Simulation summary

P2ScTi [P4/mmm] by LDA → volume 16.0 Å³ per atom
AlIn2PSb2 [I-4m2] by PET-OMAD-S (machine-learned potential) → bulk modulus 51 GPa
AlInO3 [R-3] by GGA-PBEsol → electron effective mass 0.27 electron masses
AsN6Sb [R3], +1.5% [11-20] uniaxial strain, lateral dimensions fixed by GGA-PBEsol (remark: doubtful) → mean electronic relative permittivity 10.89, long-wavelength refractive index (mean over directions) 3.300
AsAu2O8PSr2 [Amm2] by MACE-MPA-0 (machine-learned potential) → bulk modulus 87 GPa
Sr4SeTe3 [Cmmm] by WC (remark: doubtful) → electron effective mass 0.33 electron masses
Pb3ZnSTe2Se [Pm], -1.2% uniaxial strain along [001] by HSE03 → computed band gap 1.06 eV
Ga2Pt2ScZn2 [R-3m] by r²SCAN → formation energy -0.77 eV per atom